According to DFT (PBEsol), a neutral Ta vacancy defect in orthorhombic MoTaW$_2$ (space group No. 71) (supercell size: 36 atoms) has a mean density of states in a window of roughly ±0.4 eV centred on E$_F$ of 0.544 states/eV per atom.
According to vdW-DF-cx, the (110) face of tetragonal FeTa$_5$ (space group No. 123) (thickness t = 4.5 Å) (remark: doubtful) has a mean density of states in a window of roughly ±0.2 eV centred on E$_F$ of 1.071 states/eV per atom.
At the DFT (r2SCAN) level, rhombohedral InScTe$_2$ (space group No. 160) shows a mean density of states in a window of roughly ±0.4 eV centred on E$_F$ of 0.220 states/eV per atom.
According to DFT (r2SCAN), the (11$\bar{2}$0) face of rhombohedral C$_2$HfN$_2$Ti$_3$ (space group No. 160) (thickness t = 4.6 Å) has a mean density of states in a window of roughly ±0.2 eV centred on E$_F$ of 0.352 states/eV per atom.
At the DFT (PBEsol) level, cubic Po$_3$TeY$_4$ (space group No. 221) shows an incompressibility of 62 GPa.
At the DFT (LDA) level, the (010) face of monoclinic wolframite scandium niobate (thickness t = 11.3 Å) (remark: doubtful: it includes the strain energy of another functional's geometry) shows a surface energy of 1.14 J m-2.
At the hybrid DFT (HSE06) level, Br incorporated on the S sublattice in tetragonal NiRh$_2$S$_4$ (space group No. 141) (1-in-16 replacement) (remark: doubtful: it includes the strain energy of another functional's geometry) shows a substitution energy of 0.46 eV.
At the r2SCAN+SOC level, tetragonal Ba$_2$Cu$_3$O$_6$Tm (space group No. 123) shows a mean density of states in a window of roughly ±0.4 eV centred on E$_F$ of 0.545 states/eV per atom, a maximum local spin moment of 1.747 μ_B and a largest single-atom μ$_{orb}$ (magnitude) of 1.241 μ_B.
At the HISS level, the (110) surface of AgAuPdSn (space group F-43m) (9.2 Å film) (remark: doubtful) shows a mean density of states in a window of roughly ±0.2 eV centred on E$_F$ of 0.228 states/eV per atom.
At the HSE12 level, the (11-20) surface of MgCdSSe (space group P3m1) (4.2 Å film) shows a calculated bandgap energy of 4.05 eV.
According to DFT (PBEsol), a neutral Co-on-Ge antisite in tetragonal dicobalt germanide (Co$_2$Ge) (space group No. 129) (supercell size: 24 atoms) has an average outward relaxation of the first-neighbor shell around the defect of -0.022 Å and a largest displacement of a host atom of 0.070 Å.
At the DFT (PBEsol) level, a neutral O vacancy defect (site 4 of 8) in triclinic lithium triniobate (LiNb$_3$O$_8$) (space group No. 1) (36-atom supercell, elemental reference states) (remark: doubtful: it relaxed to a cell whose proportions differ from the given one's by over 8%) shows a formation energy E$_f$ of 5.09 eV.